Calculated properties

tetragonal ZrTaC$_{2}$ (P4/mmm), (110)-oriented surface, 9.2 Å film; DFT (LDA) (remark: doubtful: it includes the strain energy of another functional's geometry); specific surface energy: 1.8 J/m^2
rhombohedral InBP$_{2}$ (R3m), neutral In vacancy defect, 28-atom cell; r²SCAN+D3(BJ); DOS near E$_{F}$ (about ±0.4 eV): 0.154 states/eV per atom
hexagonal ordered Sn$_{0.5}$Si$_{0.5}$ (P6$_{3}$mc); GFN1-xTB (tight binding); average volume per atom: 27 A^3/atom
Li4AgCl5 (I4/mmm), (100) surface, 5.6 Å film; DFT-HSE06; calculated energy gap: 2.8 eV
SiGe (C2/c), (001) surface, 4.8 Å film, hydrogen-capped; DFT-r2SCAN; E$_{surf}$ with the bulk solid and H$_{2}$ molecules as reference states: 0.152 J/m^2
monoclinic Y$_{3}$InGa$_{2}$N$_{6}$ (Cm); DFT-r2SCAN; formation energy from the elements: -0.9 eV per atom
rhombohedral Ni$_{3}$Cu$_{3}$Al$_{2}$ (R$\bar{3}$m), (11$\bar{2}$0)-oriented surface, 4.1 Å film; EAM (force field); specific surface energy: 1.4 J/m^2
CdZnPF (P-6m2), (11-20) surface, 6.1 Å film; PET-MAD-S 1.6 (machine-learned potential); specific surface energy: 0.5 J/m^2
trigonal PbAs$_{2}$O$_{6}$ (P$\bar{3}$1m), (11$\bar{2}$0)-oriented surface, 10.0 Å film; SevenNet-l3i5 (machine-learned potential); specific surface energy: 0.6 J/m^2
rhombohedral CdTl$_{3}$InAs$_{4}$Se (R3m); MACE-MPA-0+D3(BJ) (machine-learned potential); compression modulus: 51 GPa
monoclinic BiSb$_{3}$Se$_{2}$Te$_{4}$ (Cm); HSE06@PBE; calculated minimum vertical band gap: 0.873 eV
hexagonal AgCu$_{2}$Sn (P$\bar{6}$m2), (11$\bar{2}$0)-oriented surface, 8.1 Å film; DFT-PBEsol (remark: doubtful: the cells may differ in a second way, such as a distortion that only some of them made, so their differences needn't come from the stated change); specific surface energy: 0.9 J/m^2